Computed values

## HfZrO4 [Pc], La on Zr's site next to Sc on Hf's site, polar orthorhombic phase, Hf and Zr in alternate (001) planes, charge -1, spin 1/2, about C1 symmetry, nucleus: Sc with 7 O at 2.03 to 2.40 Å, part of the defect, 2.09 Å from the atom with the most spin
PBEsol on HSE06 geometries results
remark: transition-metal guests' couplings missed their lab check; this charge is never the stable one
Fermi contact hyperfine coupling of ⁴⁵Sc: -9.74 MHz
(A$_∥$ − a$_{iso}$)/2 for the ⁴⁵Sc nucleus: 0.91 MHz